crystal & space group & functional & electronic DOS at the Fermi energy [per eV per atom] \\
\hline
K2NaCu2Br6 & C2/m & r²SCAN+U+rVV10 & 0.26 \\
Zr2VAgN & P4/mmm & DFT-r2SCAN & 0.54 \\
Y5In3Al & P63/mcm & DFT-r2SCAN & 0.60 \\
Ba3In8Bi3 & Immm & r²SCAN+rVV10 & 0.32 \\
Yb2Pd2Cd & P4/mbm & DFT-r2SCAN & 0.99 \\
TiIrSn & F-43m & DFT-r2SCAN & 0.86 \\
ZrTi2Pd & P4/mmm & DFT-r2SCAN & 0.94 \\
ScZrAuIn & P4mm & DFT-r2SCAN & 0.77 \\
ScCoZn2 & Cmcm & DFT-r2SCAN & 0.46 \\
NbAu8 & I4/mmm & DFT-r2SCAN & 0.41 \\
Sr3Zn2Ge3 & Cmcm & DFT-r2SCAN & 0.042 \\
LaMgMnGe2 & I-4m2 & DFT-r2SCAN & 0.29 \\
VFeRh4Zn2 & P4/mmm & DFT-r2SCAN & 0.21 \\
V2MoCr8 & C2/m & DFT-r2SCAN & 0.49 \\
CsCuUTe4 & P2_1/m & r²SCAN+rVV10 & 0.16 \\
Ba7Au4Zn & Cm & DFT-r2SCAN & 0.68 \\